Computed values

| Crystal | Space group | System | Theory | Remark | Result | lab value |
|---|---|---|---|---|---|---|
| monoclinic Ge₃Si₃N₈ | Pm | Al_Ge (site 2 of 3), 1 in 6 | WC | doubtful: the moment doesn't fit the electron count, so bands are partly filled on this k-mesh | total spin magnetic moment of the cell 0.743 μB; largest atomic spin magnetic moment 0.082 μB | - |
| tetragonal Ga₂AlP₃(1 0 0) slab | I4̄m2 | 7.7 Å film | PBE+D3(BJ) | - | IP 5.53 eV | - |
| GeSi2N4 | P21/m | C substituting for N (site 1 of 4), 1 in 16 | GGA-PBEsol | - | lattice parameter along the a axis 7.802 Å; cell parameter along the b axis 2.959 Å; c lattice constant 7.838 Å; mean dopant–neighbour distance over the 3 closest atoms 1.837 Å; relative change in volume per atom 1.375 % | - |
| YCl | R-3m | - | GGA-PBE | - | density of states within about 0.2 eV of the Fermi energy 1.605 states/eV per atom; Fermi velocity averaged over the Fermi surface 0.872 10⁵ m/s | - |
| cubic sodium tungstate | Fd3̄m | - | GGA-PBE | - | lattice parameter along the a axis 9.249 Å | a = 9.13 Å (spinel, 298 K) |
| GeSiO4 | P21 | neutral Ge-on-Si antisite, 24-atom cell, from the pure elements | GGA-PBE | doubtful: it includes the strain energy of another functional's geometry | formation enthalpy 3.65 eV | - |
| orthorhombic RuCo₂NiSi₈ | Pmmm | - | GGA-PBEsol | - | density of states within about 0.4 eV of the Fermi energy 0.335 states/eV per atom | - |
| Ca3La3CdPb | R-3m | - | GGA-PBEsol | doubtful: the cell and its end members may not have kept one structure | mixing enthalpy with respect to R3̄m Ca₃La₃Pb₂ and R3̄m Ca₃La₃Cd₂ 2.593 meV per atom | - |